Computed values

Compound; Symmetry; System; Functional; Result
melilite-type MnSr₂Ge₂O₇ (100) surface; -; terminated by O over Sr; r2SCAN+U; outer atoms move out from slab middle (O) -0.37 Å
SrNi2Si; Pmmn; (011) surface, ending in Sr over Ni; r²SCAN; outer atoms move out from slab middle (Sr) -0.09 Å
Ir₃ScB₄ (0001) surface; P6₃/m; terminated by half a layer of B over ScIr₃B₃; r²SCAN; outer atoms move out from slab middle (B) -0.47 Å
Ni₂NdSi₂ (101) surface; I4/mmm; terminated by Si over Ni; r²SCAN; outer atoms move out from slab middle (Si) -0.04 Å
Ti₄C₃N (011̄2) surface; R3̄m; terminated by half a layer of CN over 2 Ti; r²SCAN; "outer atoms move out from slab middle (N) -0.19 Å; outer atoms move out from slab middle (C) -0.08 Å"
Y₃SiS₂ (103) surface; Immm; terminated by Y₃SiS₂ over Y₃SiS₂; r²SCAN; "outer atoms move out from slab middle (Y) -0.14 Å; outer atoms move out from slab middle (S) 0.01 Å; outer atoms move out from slab middle (Si) 0.17 Å"
V₆O₁₃ (100) surface; C2/m; terminated by half a layer of O over O and V; r²SCAN; outer atoms move out from slab middle (O) 0.25 Å
Fe3S; I-4; (100) surface, ending in Fe over S, Fe, Fe and Fe; r²SCAN; outer atoms move out from slab middle (Fe) -0.27 Å